A Ca–H defect pair (Ca_Al–H_i) in α-Al2O3 (charge +2, spin 1, about C1 symmetry, nucleus: Ca with 6 O at 2.08 to 2.42 Å, part of the defect, 4.11 Å from the atom with the most spin) was studied in PBEsol on HSE06 geometries, where its quadrupole coupling eQVzz/h of ⁴³Ca equals 4.71 MHz and its net spin on the atom (in its Voronoi cell) equals 0.030 electrons. Within PBEsol on HSE06 geometries, a Ca–Ca defect pair (CaGa–CaGa) in GaN (charge -1, spin 1/2, about Cs symmetry, nucleus: Ca with 5 N at 2.20 to 2.93 Å, part of the defect, 2.29 Å from the atom with the most spin) is found to have a quadrupole coupling eQVzz/h of ⁴³Ca of -3.78 MHz and a net spin on the atom (in its Voronoi cell) of 0.012 electrons. Within PBEsol on HSE06 geometries, Ca on Ga's site next to Zr on Ga's site in β-Ga2O3 (space group C2/m) (charge +1, spin 1/2, on the Ga site with 6 O at a mean 2.00 Å and the Ga site with 6 O at a mean 2.00 Å, about C1 symmetry, nucleus: Ca with 6 O at 2.15 to 2.31 Å, part of the defect, 2.29 Å from the atom with the most spin) is found to have a quadrupole coupling eQVzz/h of ⁴³Ca of -2.81 MHz and a net spin on the atom (in its Voronoi cell) of -0.002 electrons. Within HSE06, a Ca interstitial defect (Ca_i) in Si (charge 0, spin 1, about C3v symmetry, nucleus: Ca with 10 Si at 2.56 to 2.82 Å, part of the defect and with the most spin) (remark: probably depends on the cell's size) is found to have a quadrupole coupling eQVzz/h of ⁴³Ca of -0.36 MHz, a field-gradient asymmetry η of 0.00, a net spin on the atom (in its Voronoi cell) of 0.123 electrons, a net s spin on the atom (in its PAW sphere) of 0.003 electrons and a net d spin on the atom (in its PAW sphere) of 0.080 electrons.